Computed values

Crystal  Case  Functional  Remark  Segregation energy relative to the same defect in bulk NiSi₂ (negative = favourable) [eV]
diffusion of the interstitial H along the coincidence interface of Si-terminated NiSi2(111) with Ta-terminated WC-type TaN(0001)  domain-matched at 7:12 surface unit cells, 10.9° twist, TaN carrying strains of -1% and -1%  RPBE  the same calculation in r2SCAN missed its lab check; an idealized interface  -1.75
diffusion of the pair of substitutional Mo and a vacancy on Si sites along the Σ11 (113)[1-10] symmetric tilt grain boundary in fluorite NiSi2  -  PBEsol  not checked against measurements; not relaxed in its magnetic state  -0.51